Al(C2H5)(EtCp) adsorbed on Al/Ir-terminated IrAl(110)
functional: RPBE//rev-vdW-DF2
remark: the same calculation in rev-vdW-DF2 missed its lab check
formation energy referenced to solid Al and gas-phase CH4 and H2: 8.12 eV